DFT results

Formula, Symmetry, Case, Theory, Remark, Result
Ti₂Rh₂AsP, P4̄m2, -, HSE06 hybrid DFT, -, volume 15.9 Å³/atom
Pd₆NiAl₂, Fmmm, -, r2SCAN meta-GGA, -, computed band gap 0.00 eV
BaTa₂As₂O₁₁, R3̄m, "Ge-for-As substitution (GeAs), 12.5% Ge-doped", sX-LDA, -, net spin moment of the cell 1 μB
scandium niobate (ScNbO₄), C2/c, "(010) slab, 5.2-Å-thick slab", GAM, "doubtful: the cells may differ in a second way, such as a distortion that only some of them made, so their differences needn't come from the stated change", ionization energy 6.44 eV
Mg₂La₃Au₃Sn, Amm2, -, HSE06 hybrid DFT, -, computed band gap 0.00 eV
Ag3ZnIn3, P63/mmc, "(0001) surface, 4.5 Å film", r2SCAN meta-GGA, -, computed band gap 0.00 eV
lanthanum aluminum germanide (LaAlGe), P6₃/mmc, "neutral Al-on-Ge antisite (AlGe), 48-atom supercell", DFT (PBEsol), doubtful, density of states within about 0.4 eV of the Fermi level 0.310 states/eV per atom
K₃InF₄, R3m, -, r2SCAN meta-GGA, -, volume 19.7 Å³/atom
LiLa₂O₃H, Immm, "(010) slab, 5.6-Å-thick slab", N12-SX, -, electron affinity 1.34 eV
UO2Br, Cmcm, "sheet, 1 layer", r2SCAN+D3(BJ), -, ionization energy 6.08 eV
Ca₂LaZn₂Ga₂, R3̄m, "neutral Ga-on-Zn antisite (GaZn), 28-atom cell, μ_i = μ_i(pure element)", optPBE-vdW, doubtful: it includes the strain energy of another functional's geometry, formation energy -0.29 eV
AgMnTiS₄, Imma, "Pt-for-Ag substitution (PtAg), 1/4 substitution", SevenNet-l3i5 (machine-learned potential), -, substitution energy -0.11 eV
CaAuGa, C2/m, "(100) slab, 7.7-Å-thick slab", r2SCAN meta-GGA, -, mean distance to the nearest neighbour 2.730 Å; distance between the film's outermost nuclei 6.769 Å; shortest distance between two atoms 2.571 Å
Ni₂CuAl₂, R3m, -, EAM (force field), doubtful: it relaxed to a cell whose proportions differ from the given one's by over 8%, bulk modulus 66 GPa
NbVMo₈Si₆, C2, "neutral Nb-on-Mo antisite (Nb_Mo), 32-atom supercell", r2SCAN+SOC, -, density of states within about 0.4 eV of the Fermi level 0.584 states/eV per atom
Fe₁₃Ge₃, Pm3̄m, "W-for-Fe substitution (WFe) (site 2 of 4), 1/26 substitution", BEEF-vdW, doubtful: it includes the strain energy of another functional's geometry, substitution energy 0.25 eV
BaPdZn₂, R3m, "(112̄0) slab, 6.6-Å-thick slab", DFT (PBEsol), -, work function 3.03 eV
barium thioaluminate (BaAl₂S₄), P4/nbm, "(100) slab, 11.5-Å-thick slab", r2SCAN+SOC, doubtful: it includes the strain energy of another functional's geometry, surface energy 0.28 J/m2
CoFe, Pm3̄m, "(110) slab, 9.9-Å-thick slab", LDA (VWN), -, net magnetic moment 2.20 μB/atom
La₄HF₃Cl₈, Imm2, -, SevenNet-0+D3(BJ) (machine-learned potential), -, bulk modulus 28 GPa
Cs₂CdGeTe₄, I4̄2m, "(100) slab, 13.5-Å-thick slab", PET-MAD-S 1.6 (machine-learned potential), -, surface energy 0.19 J/m2
Ca₅As₃, P6₃/mcm, "Ta-for-Ca substitution (TaCa) (14-fold site), 1/20 substitution", DFT (PBEsol), -, substitution energy 3.66 eV
Pt₃Cu₇, C2/m, "(010) slab, 7.5-Å-thick slab", r2SCAN meta-GGA, -, surface energy 1.90 J/m2
RhAsP, P2₁, "(100) slab, 16.2-Å-thick slab", r2SCAN meta-GGA, -, computed band gap 0.15 eV